Computed values

When ordered Cd0.25Hg0.25Zn0.5Te [Cm, no. 8] is calculated with r²SCAN, the hole mass (harmonic mean over directions) is 0.168 m_e.

We ran r²SCAN on CaF2 [Fm-3m, no. 225] (+1.5% (110) biaxial strain) and found that its hole mass (harmonic mean over directions) is 1.997 m_e, its energy relative to the unstrained cell is 2.806 meV/atom and its mean in-plane stress, positive in tension is 2.190 GPa.

When Na2CO3 [P2_1/m, no. 11] is calculated with PBEsol (remark: doubtful), the hole mass (harmonic mean over directions) is 5.122 m_e.

When C6H6BrN [P21/m] (at 6 GPa) is calculated with LDA (remark: doubtful), the hole mass (harmonic mean over directions) is 2.551 m_e.

We ran r²SCAN on mixed-valence perovskite CsAuBr3 (-1.6% (001) biaxial strain) and found that its hole mass (harmonic mean over directions) is 0.157 m_e, its energy relative to the unstrained cell is 2.764 meV/atom and its mean in-plane stress, positive in tension is -0.773 GPa.

We ran r2SCAN+D3(BJ) on C7BrF4N [Pna2_1, no. 33] (at 4 GPa) and found that its hole mass (harmonic mean over directions) is 2.249 m_e.

When Cu2LaYS4 [I-4m2, no. 119] is calculated with PBEsol, the hole mass (harmonic mean over directions) is 0.842 m_e.

When Cd2GeS4 [I-42m, no. 121] is calculated with PBEsol, the hole mass (harmonic mean over directions) is 0.841 m_e, the shear modulus (Hill average) is 14.57 GPa, the Young's modulus (Hill average) is 38.11 GPa, the elastic constant C11 is 47.12 GPa and the elastic constant C12 is 21.22 GPa.